{"compound": "oxygen on Ni(111) at +6% strain", "method": "PET-MAD (a learned potential)", "O adsorption energy at 1/4 ML [eV]": -3.83, "O adsorption energy from 1/4 to 1/2 ML [eV]": -3.16, "O adsorption energy from 1/2 to 1 ML [eV]": -1.71, "upright O vibration at 1/4 ML [cm⁻¹]": 470}
{"compound": "oxygen on a monolayer of Re on Ru on Re(0001) at +1% strain", "method": "the mean of r2SCAN and BEEF-vdW", "O adsorption energy at 1/4 ML [eV]": -3.62, "O adsorption energy from 1/4 to 1/2 ML [eV]": -3.50, "O adsorption energy from 1/2 to 1 ML [eV]": -3.20, "change in work function at 1/4 ML [eV]": 0.05, "energy of swapping the top two layers under oxygen [eV/atom]": 0.091}
{"compound": "P at film void site 2 (neighbors Zr ×3, Si ×3) in a-Zr0.50Si0.50/Si contact stack sample #2", "method": "PET-MAD (a learned potential, unrelaxed)", "segregation energy from the bulk [eV]": -0.0159}
{"compound": "Pb migration along the Si⁰-Si¹⁺-O path at the Si(110)/SiO2 interface (model C, entry 47: Si-Si bond length 2.35 Å, Si-O-Si bond angle 141°) under a strain of +3.2%", "method": "PET-MAD (a learned potential)", "formation energy relative to the atom in crystalline Si [eV]": 3.55, "energy change in the hop [eV]": -2.85}
{"compound": "O/Pt(111) (ε = +2%, 10 L O2 dosed at 450 K)", "method": "kinetic Monte Carlo on the mean of r2SCAN and BEEF-vdW", "oxygen coverage [ML]": 0.17}
{"compound": "S for Ge in plane 2 (site 3, with 2 Ge and 2 Si as neighbours) at a contact of amorphous Ti0.50(Si,Ge)0.50 on Si0.5Ge0.5, wide sample 1", "method": "HSE06 + spin-orbit coupling", "segregation energy from the bulk [eV]": -2.17, "shift of the electron barrier [eV]": -0.266}
{"compound": "oxygen on Th(111) at -1% strain", "method": "PET-MAD (a learned potential)", "O adsorption energy at 1/4 ML [eV]": -6.32, "O adsorption energy from 1/4 to 1/2 ML [eV]": -6.37, "O adsorption energy from 1/2 to 1 ML [eV]": -6.42, "upright O vibration at 1/4 ML [cm⁻¹]": 366}
{"compound": "Si0.5Ge0.5 contacted by an amorphous Ti0.62(Si,Ge)0.38 film containing arsenic on germanium site 2 (adjacent to 4 Ti, 1 Ge and 1 Si, sample 2)", "method": "PET-MAD (a learned potential, unrelaxed)", "segregation energy from the bulk [eV]": -0.898}